Calculated properties

1. SnSi11 (space group P3m1), -0.75% biaxial strain in the (0001) plane: rSCAN electronic DOS in a window of about ±0.4 eV centered on the Fermi energy 0.061 states/eV per atom
2. ZnCdTe2 (space group I-42d): PBE+D3 (remark: doubtful: it includes the strain energy of another functional's geometry) ΔE (vs. P-4m2 phase) -10.45 meV/atom
3. CoNi3Si8 (space group Cmmm): GFN1-xTB (tight binding) V/N 15 Å³/atom
4. NaInCl4 (space group No. 166): MS2 (remark: doubtful: it includes the strain energy of another functional's geometry) formation energy -1.3 eV/atom